- V$_2$Rh$_2$In intermetallic [No. 139]: HSE06 density of states within about 0.2 eV of the Fermi level 0.428 states/eV per atom
- nickel indium bismuth antimonide (Ni$_6$In$_2$BiSb) [No. 187]: r2SCAN density of states within about 0.2 eV of the Fermi level 0.577 states/eV per atom